Q: What does r²SCAN give for Ni substituting for Al at the (112)[1-10] symmetric tilt grain boundary in θ-CuAl2 (one solute atom per 0.83 nm²) (remark: not checked against measurements)?
A: The segregation energy at the most stable site, relative to a substitutional site in bulk CuAl2 (negative = favorable segregation) is -1.05 eV.